DFT results

[HSE06] PdPtSn [P31m, #157], neutral interstitial C atom (C_i), 27 atoms per supercell: D(E) averaged from about 0.4 eV below to about 0.4 eV above EF = 0.203 states/eV per atom
[HISS] V2CSn MAX phase(11-20), 6.2 Å thick: work function φ = 4.1 eV